DFT results

With DD-RSH-CAM, we obtain for K at an interstitial site in cubic diamond (C) a distance from the K atom to its nearest neighbour, C (charge +1) of 1.82 Å and a distance from the K atom to its nearest neighbour, C (charge 0) of 1.82 Å. With DD-RSH-CAM, we obtain for K at an interstitial site in 4H-SiC (remark: this charge state isn't settled) a distance from the K atom to its nearest neighbour, C (charge -1) of 2.13 Å.